How well do first-principles methods describe albertiniite (FeSO3·3H2O)?

Density. Calculations give 2.52 g/cm³ with r²SCAN+U+rVV10. Measurements give 2.55 g/cm³.